Simulation summary

We ran r²SCAN on an In atom (with a share of the trapped electrons; neighbours O at 2.04, 2.19 and 2.51 Å; nearest metal In at 2.88 Å; 2.97 Å from the defect) at an O vacancy holding one H (charge -1; as H on metal; the missing O was bonded to 3 In; nearest metals In at 1.8 Å, In at 2.0 Å, In at 3.0 Å, In at 3.5 Å and Zn at 3.5 Å) in amorphous indium zinc oxide with an atomic In:Zn ratio of 2:1 (remark: a learned potential made the glass; it may ionize in a larger cell; metals trap two of the electrons, and in HSE06 such forms are almost never as stable as charge +1; includes a lasting rearrangement of the glass) and found that its n_s(defect) − n_s(no defect) within the same atom's sphere is 0.28. When an O atom (bonded to 2 Ga at 1.81 to 1.86 Å) in a-In–Ga–Zn–O with cation ratio In:Ga:Zn = 1:2:1 (quenched structure 8, no defects) is calculated with r²SCAN (remark: such values missed their lab check; a learned potential made the glass), the ¹⁷O NMR quadrupolar coupling parameter C_Q is 4.79 MHz and the η (EFG) is 0.63.